First-principles data

Q: What does LAK on r²SCAN geometries give for a Zn atom (bonded to 4 O; 3.72 Å from the defect) at an O vacancy holding two H (charge 0; as two H on metals; the missing O was bonded to 1 In and 3 Zn; nearest metals Zn at 1.9 Å, Zn at 2.0 Å, In at 2.1 Å, Zn at 2.7 Å and Zn at 2.9 Å) in amorphous In-Zn oxide (In:Zn = 1:2) (remark: such values missed their lab check; a learned potential made the glass)?
A: The QCC C_Q for Zn-67 is 35.6 MHz.

Task: estimate the LAK on r²SCAN geometries result for an In atom (bonded to 6 O at 2.07 to 2.30 Å) in amorphous In-Zn oxide (In:Zn = 2:1) (defect-free, quenched sample 6) (remark: such values missed their lab check, which had only other elements; a learned potential made the glass; the sign means little, as η is near 1).
Answer: C_Q(¹¹⁵In) 144 MHz

Q: What does rev-vdW-DF2 give for Al(N(CH3)2)2(dmap) adsorbed on Al-terminated NiAl(100) (dmap: 1-dimethylamino-2-propoxide) (remark: this method missed its lab check)?
A: The binding energy to the surface (negative if bound) is -3.32 eV and the ΔEf (vs. Al(s), CH4(g), H2O(g), NH3(g), H2(g)) is 3.00 eV.

Task: estimate the LAK on r²SCAN geometries result for an O atom (bonded to 3 Ga; 3.73 Å from the defect) at an O vacancy with one H 3.2 Å away (charge -1; as H on metal; the missing O was bonded to 3 Ga; the metals nearest to the vacant site are Ga at 1.6 Å, In at 1.8 Å, Ga at 2.1 Å, Ga at 3.1 Å and Ga at 3.4 Å) in amorphous In-Ga-O with In:Ga = 1:5 (remark: such values missed their lab check; a learned potential made the glass; metals trap two of the electrons, and in HSE06 such forms are almost never as stable as charge +1).
Answer: ¹⁷O quadrupole coupling constant (C_Q) 6.21 MHz

Q: What does rev-vdW-DF2 give for the reaction SiH3Cl* → SiH3* + Cl* on Si-terminated tetragonal MoSi2(112) precovered with 3.6 (Cp) per nm² (slab cell with a surface area of 1.65 nm²) (remark: this method missed its lab check on clean surfaces' barriers; the layer rearranges into a higher form than its reference, and a lower one may exist; the barrier may be too high, as the path starts above the reactants' lowest state; the search may have missed a lower arrangement of the layer)?
A: The reverse reaction barrier with respect to separately adsorbed products is 1.56 eV.

Task: estimate the PBEsol on HSE06 geometries result for Si on La's site next to interstitial O in hexagonal La2O3 (P-3m1) (charge 0, spin 1/2, about C1 symmetry, nucleus: La with 7 O at 2.35 to 2.74 Å, 2.64 Å from the atom with the most spin, mean of 2 alike) (remark: this charge is never the stable one).
Answer: Voronoi spin population of the atom -0.001 electrons

Task: estimate the rev-vdW-DF2//r²SCAN+rVV10 result for the reaction H2O → OH* + H* (dissociative adsorption) on bare MgO(100) (1.41 nm² cell) (remark: not checked against measurements).
Answer: adsorption energy before reaction, E(adsorbed) − E(separated) -0.54 eV

Q: What does r²SCAN+rVV10 give for the reaction GaCl2* + H* → GaCl* + HCl(g) (elimination from an adsorbed fragment; the group's Cl leaves with the other site's H) at two bonded surface atoms (In-H and N-GaCl2) on otherwise clean (10-10)-oriented InN surface (in-plane supercell area 1.61 nm²) (remark: the saddle covers only part of the step; the surface rearranged as it relaxed)?
A: The Bader charge of reacting In (TS) is 1.50 e, the Bader charge of reacting H (TS) is -0.44 e, the Bader charge of reacting Ga (TS) is 1.56 e and the Bader charge of reacting Cl (TS) is -0.63 e.

Task: estimate the r²SCAN-D4/SMD//B3LYP-D4 result for the aqueous cleavage of the Si-O bond of Si(OH)3-OAs(OH)2 (a cluster model of arsenic-doped oxide) by H3PO4 with H3O⁺ (reactants plus 3 explicit H2O, preformed etchant complex conc. 1 M, associative mechanism) (remark: this method missed its lab check; the change with temperature is unreliable).
Answer: log10 of the reaction rate per bond in 1/s from the Eyring equation at 80 °C with the preassociated etchant complex at 1 M 3.7 and log10 of the reaction rate per bond in 1/s from the Eyring equation at 160 °C with the preassociated etchant complex at 1 M 3.4

Task: estimate the HSE06 ΔSCF on r²SCAN geometries result for a Zn atom (with a share of the trapped electrons; neighbours O at 1.94 and 1.98 Å; nearest metal Zn at 2.43 Å; 3.74 Å from the defect) at an O vacancy holding one H (charge -1; as H on metal; the missing O was bonded to 2 Ga and 2 Zn; nearest metals Ga at 1.8 Å, Zn at 2.2 Å, Ga at 2.4 Å, Zn at 3.3 Å and Ga at 3.6 Å) in amorphous In-Ga-Zn oxide (In:Ga:Zn = 1:3:2) (remark: not checked against measurements; a learned potential made the glass; metals trap two of the electrons, and in HSE06 such forms are almost never as stable as charge +1; without the cell's charged background, about 0.2 eV higher per unit of positive charge).
Answer: EB(Zn 2p) − ⟨EB(Zn 2p, defect-free film)⟩ 0.34 eV

Task: estimate the harmonic transition-state theory on rev-vdW-DF2 result for the elementary step Ir(acac)(CO)2(ads) → Ir(acac)(CO)(ads) + CO(ads) on NH-precovered Ir(111) (3.7 NH/nm²) (1.61 nm² cell, acac: acetylacetonate) (remark: this method missed its lab check on clean surfaces' barriers; the layer has a lower arrangement that the search missed; the search may have missed a lower arrangement of the layer; may be too fast, as any rise to the separated fragments isn't counted).
Answer: log₁₀ of the forward rate constant kf (s⁻¹) at 200 °C 5.9, log₁₀ of the forward rate constant kf (s⁻¹) at 300 °C 7.2, log₁₀ of the forward rate constant kf (s⁻¹) at 400 °C 8.1 and base-10 logarithm of the reaction probability per incident gas molecule at 300 °C, if not blocked by the layer 0.0

Q: What does rev-vdW-DF2 give for gaseous C12H28GeN2O2Se (SMILES CC1(C)C[N+](C)(C)[Ge-]2([Se-])([O]1)[O]C(C)(C)C[N+]2(C)C) (from the crystal with space group P21/c, Z = 4 per primitive cell)?
A: The magnitude of the molecular dipole is 4.62 D, the average Ge–Se bond length is 2.250 Å, the average Ge–O bond length is 1.839 Å and the average Ge–N bond length is 2.215 Å.

Q: What does rev-vdW-DF2 give for TaI5* on Si-terminated TaSi2(10-12) precovered by N(CH3)2* at 3.9 nm⁻² (slab cell with a surface area of 1.53 nm²) (remark: this method missed its lab check on clean surfaces; an adsorbed state may be short-lived; it may split as it lands; it binds differently on the clean surface)?
A: The adsorption energy relative to that on the clean surface (positive = destabilized) is 1.98 eV.

Q: What does PBEsol ΔSCF on r²SCAN+rVV10 geometries give for a surface Rh atom (bonded to 9 Rh, and to Al of the adsorbate; level with the adsorbate-free surface's top heavy atom) beside the adsorbed product of the step AlMe3 → AlMe2* + Me* on bare Rh(111) (coverage 1.01 per nm²) (remark: its lab check passed, but had no case like this; the product may have lower forms)?
A: The BE(Rh 3d5/2) relative to the Fermi edge with single-line experimental calibration is 306.83 eV and the Rh 3d5/2 BE shift from the substrate signal is -0.39 eV.

Q: What does PBEsol (partly with r²SCAN force constants) + T-matrix and Boltzmann transport give for interstitial C in zinc-blende GaP (F-43m) (charge +1, 1 unpaired electron, no free-carrier scattering, 1e20 defects/cm³, 300 K, relaxation-time approximation) (remark: the same calculation in r2SCAN missed its lab check on dopants that give free carriers; the defect's scattering is probably a little low; leaves out scattering by the defect's spin or reorientation; from a small supercell, whose images affect the defect strongly)?
A: The 50% accumulation frequency of the lattice thermal conductivity is 1.3 THz and the phonon MFP Λ at κ_cum/κL = 50% is 470 nm.

Task: estimate the r²SCAN+rVV10 on rescaled r²SCAN geometries result for interstitial Ar in IrO2 (P42/mnm) (under 1 bar of Ar, if no compound forms) (remark: not checked against measurements).
Answer: common logarithm of the equilibrium Ar-to-host atom ratio in solid solution at 100 °C -128.3, common logarithm of the equilibrium Ar-to-host atom ratio in solid solution at 400 °C -74.4 and common logarithm of the equilibrium Ar-to-host atom ratio in solid solution at 800 °C -49.4

Task: estimate the HSE result for interstitial O near the interface of amorphous Al2O3 on amorphous InGaZn4O7 (4.4 Å into the amorphous Al2O3 from interface 1, bonded to 3 Al at charge +2, bonded to 4 Al at charge -2) (remark: one site in one model; the defect moves or rebonds away from this site; its depth differs with its charge).
Answer: total spin moment in charge state +1 1 μB, shortest bond distance from the O atom, to a neighbouring Al, charge state +1 1.789 Å, atomic charge of O in the intrinsic atomic orbital basis, charge state +1 -0.91 e and maximum on-site spin moment from Hirshfeld partitioning, on O, charge state +1 0.53 μB

Q: What does CCSD(T)//ωB97X-D3(BJ) give for the gas-phase dissociative electron attachment e⁻ + Sn(NHMe)(NEtMe) → Sn(NEtMe) + NHMe⁻ (remark: not checked against measurements)?
A: The thermochemical threshold at 0 K is 2.51 eV.

Task: estimate the rev-vdW-DF2 result for an adlayer of Cp on Al/Cu-terminated η2-CuAl(001) (axes b < c < a) (1.23 nm² cell) (remark: not checked against measurements).
Answer: mean energy of formation per adsorbate from CH4(g) and H2(g) at 0.8 per nm² 4.78 eV, mean energy of formation per adsorbate from CH4(g) and H2(g) at 1.6 per nm² 4.86 eV, mean energy of formation per adsorbate from CH4(g) and H2(g) at 2.4 per nm² 4.87 eV, mean energy of formation per adsorbate from CH4(g) and H2(g) at 3.2 per nm² 5.03 eV, mean energy of formation per adsorbate from CH4(g) and H2(g) at 4.1 per nm² 5.35 eV and mean energy of formation per adsorbate from CH4(g) and H2(g) at 4.9 per nm² 5.59 eV

Q: What does r²SCAN ΔSCF on r²SCAN+rVV10 geometries give for an F atom (bonded to Mo; F-Mo 1.86 Å) of intact adsorbed MoF6 on hydroxylated β-Ga2O3(010) surface with 5.8 terminal and 5.8 bridging OH groups per nm² (coverage = 0.73/nm2) (remark: its lab check passed, but had no case like this; at best metastable, as a reacted form is lower; a bond of the surface opens; less sure, as electrons probably drifted into a level that the hole pulls down)?
A: The F 1s core ionization energy (relative to the vacuum level of the surface with no adsorbate, calibrated using one experimental peak) is 690.02 eV.

Q: What does r²SCAN+rVV10 on rev-vdW-DF2 geometries give for an ordered monolayer of the carboxylic acid C12H25NO2 (R-COOH → RCOO* + H*, R = 11-aminoundecyl, H* on a surface anion) on bare monoclinic HfO2(-111) substrate (surface density 4.58 molecules per nm², 2 in each cell) (remark: not checked against measurements)?
A: The reaction energy per molecule relative to the uncoated surface and gas-phase molecules (negative = favorable) is -3.29 eV.

Q: What does optB88-vdW on rev-vdW-DF2 geometries give for an ordered monolayer of the thiol C7H8S (R-SH → RS* + H*, R = benzyl, H* on a surface anion) on clean GaN(10-10) surface (surface density 3.04 molecules per nm², 1 in each cell) (remark: this kind of calculation missed its lab check; such changes were mostly too negative)?
A: The work function shift ΔΦ on coating (vacuum-level step, excluding band bending) is -1.12 eV.

Task: estimate the r²SCAN+rVV10//rev-vdW-DF2 result for SiH3N(CH3)2(ads) → N(CH3)2(ads) + SiH3(ads) on Si-terminated TiSi2(111) (C54 phase) precovered with 1.7×10¹⁴ C6H6 per cm² (slab cell with a surface area of 1.82 nm²) (remark: the same calculation in rev-vdW-DF2 missed its lab check on clean surfaces' barriers; the barrier may be too high, as the path starts above the reactants' lowest state; the clean surface's cell may differ in width; the clean surface's value is doubtful).
Answer: transition-state energy relative to that on the clean surface, both referenced to the gas phase 0.04 eV

Q: What does HSE06 ΔSCF on r²SCAN+rVV10 geometries give for an F atom (bonded to 2 Ti of the surface) of reacted NF3 (split into NO (with O from the slab, with no bond to the surface) and 3 × F (on Ti)) on hydroxylated anatase TiO2(001), with 4.7 terminal OH per nm² (coverage 0.78 per nm²) (remark: its lab check passed, but had no case like this; the real surface's full reconstruction is left out; other products may be lower)?
A: The F 1s core ionization energy (relative to the vacuum level of the surface with no adsorbate, calibrated using one experimental peak) is 690.61 eV.